DFT results

According to GGA-PBEsol, VMn2Si (space group P4/mmm) (+3% biaxial strain in the (001) plane) has a lattice parameter a of 4.034 angstrom, a c lattice constant of 2.803 angstrom, a D_calc of 6.875 g/cm3, a mean nearest-neighbor separation of 2.456 angstrom, a distance from manganese to the closest atom in its first coordination shell of 2.456 angstrom and a maximum first-shell bond length around manganese of 2.456 angstrom.